Calculated properties

Q: What does rev-vdW-DF2 give for RuH(PF3) adsorbed on the Al/Ru-terminated RuAl(110) surface (remark: a ligand is bound by another atom than usual)?
A: The d_Ru–H of the adsorbed species is 1.72 Å.